First-principles data

Ta4Au in I4/m, -1% biaxial strain in the (110) plane by r2SCAN → density of states within about 0.2 eV of the Fermi level 0.812 states/eV per atom, energy relative to the unstrained cell 2.931 meV/atom, mean in-plane stress, positive in tension -2.706 GPa
Y₂CuPt in Fm-3m by SCAN → density of states within about 0.2 eV of the Fermi level 0.561 states/eV per atom, mean Fermi velocity 5.974 10⁵ m/s
ScInTe2 in R-3m by WC → density of states within about 0.2 eV of the Fermi level 0.235 states/eV per atom, mean Fermi velocity 2.628 10⁵ m/s
CoAlSi in P2₁/m, external pressure of 9 GPa by LDA → density of states within about 0.2 eV of the Fermi level 0.465 states/eV per atom
ZrTa in P4/nmm, lattice parameters set to ZrMo values by PBEsol → density of states within about 0.2 eV of the Fermi level 1.257 states/eV per atom, mean Fermi velocity 4.374 10⁵ m/s, Drude plasma energy (mean over directions) 6.625 eV, Drude plasma energy (in the basal plane) 7.137 eV, Drude plasma energy (along c) 5.457 eV, resistivity times mean free path, ρλ (mean over directions) 5.794 10⁻¹⁶ Ω m²
TiMoRu₃Ir₃ in P4mm, lattice parameters set to TiMoRu₃Ni₃ values by r2SCAN → density of states within about 0.2 eV of the Fermi level 0.677 states/eV per atom
LaRu₂SiAs in I4mm, ε_biax = +1% in the (001) plane by PBEsol → density of states within about 0.2 eV of the Fermi level 0.434 states/eV per atom, energy relative to the unstrained cell 3.345 meV/atom, mean in-plane stress, positive in tension 3.100 GPa
Sr₂Au₂ZnSi₅ in Amm2, +1% axial strain in the [100] direction by LDA (VWN) → density of states within about 0.2 eV of the Fermi level 0.370 states/eV per atom
ReTiMoS₆ in P3m1 by HSE06+D3(BJ) (remark: doubtful: the cell isn't fully relaxed) → density of states within about 0.2 eV of the Fermi level 0.256 states/eV per atom, spin polarisation near the Fermi level 24.50 %, largest spin moment on one atom 0.517 μB
TiPdNiAl in F-43m by r2SCAN → density of states within about 0.2 eV of the Fermi level 0.811 states/eV per atom, mean Fermi velocity 3.295 10⁵ m/s
Pt₂AgGa₂ in P-3m1 by PBEsol+SOC → density of states within about 0.2 eV of the Fermi level 0.352 states/eV per atom
LaV₂CoIr in Cmcm, lattice parameters set to LaTi₂CoIr values by BLYP → density of states within about 0.2 eV of the Fermi level 0.854 states/eV per atom
YCo₂P₂ in I4/mmm, -2.4% (100) biaxial strain, out-of-plane dimension fixed by PBEsol → density of states within about 0.2 eV of the Fermi level 0.493 states/eV per atom, spin polarisation near the Fermi level 2.76 %, largest spin moment on one atom 0.538 μB, energy relative to the unstrained cell 21.08 meV/atom, mean in-plane stress, positive in tension -11.25 GPa
CrB-type YSi in Cmcm by OFR2 → density of states within about 0.2 eV of the Fermi level 0.509 states/eV per atom, mean Fermi velocity 4.465 10⁵ m/s
TaRh₂ in Cmcm, ε_biax = -3.6% in the (010) plane by LDA → density of states within about 0.2 eV of the Fermi level 0.679 states/eV per atom, energy relative to the unstrained cell 51.63 meV/atom, mean in-plane stress, positive in tension -16.12 GPa
Pt₃Ir₃GeSi₂ in P-62m by PBEsol → density of states within about 0.2 eV of the Fermi level 0.641 states/eV per atom